* Cd3Hg2SeTe4 (Imm2), (100) surface, 9.1 Å film: PBEsol+D3(BJ) electron affinity 4.02 eV
* KNa2P (Pmmn, orthorhombic), (100) surface plane, t_film = 14.7 Å: PBEsol+D3(BJ) electron affinity 2.48 eV
* antimony(III) selenide, point defect S_Se (site 1 of 2) in a sheet, substituted fraction x = 1/18: DFT-LDA (remark: doubtful: the result may have an error that comes from the set-up or the analysis) electron affinity 4.07 eV
* In3Al2As4Sb (Imm2, orthorhombic), (010) surface plane, t_film = 8.5 Å: HLE16 electron affinity 4.69 eV
* CaHSBr (P63mc, hexagonal), (11-20) surface plane, t_film = 4.3 Å: r2SCAN meta-GGA electron affinity 2.29 eV
* Fe2GeO5 (Cmcm, orthorhombic), (001) surface plane, t_film = 14.2 Å: HSE12s electron affinity 6.07 eV
* Sr2GaSbP (P21/m, monoclinic), (010) surface plane, t_film = 8.8 Å: r²SCAN-L electron affinity 3.05 eV
* BaSbSe2F (P21/c), sheet, 1 layer: EV93 electron affinity 3.53 eV
* InAl4P4As (R3m, rhombohedral), (11-20) surface plane, t_film = 7.9 Å: r2SCAN meta-GGA electron affinity 4.12 eV
* InSbTe2 (R-3m, rhombohedral), (10-10) surface plane, t_film = 6.4 Å: DFT (PBEsol) electron affinity 4.56 eV
* ZrSn2S6 (P-31m, trigonal), sheet, 1 layer thick: r²SCAN+D3(BJ) electron affinity 5.88 eV
* Sc3NO3 (P21/m, monoclinic), (010) surface plane, t_film = 7.8 Å: DFT-LDA electron affinity 3.46 eV
* frankdicksonite (barium fluoride), (110) surface plane, t_film = 6.5 Å: r2SCAN meta-GGA electron affinity 0.37 eV
* RbLi2F3 (I4/mmm), (100) surface, 7.7 Å film: HSE06 hybrid DFT electron affinity 0.79 eV
* Pb4CdTe5, (100) film, film thickness ~8 Å, {322}-oriented with respect to the parent cubic axes: DFT (PBEsol) electron affinity 4.13 eV
* AgCoF4 (Cmmm, orthorhombic), (010) surface plane, t_film = 3.6 Å: PBEsol+U (remark: not the ground state) electron affinity 6.17 eV